Calculated properties

[r2SCAN+D3(BJ)] C10H4N2S2 (P-1): hole effective mass (harmonic mean over directions) = 1.798 m₀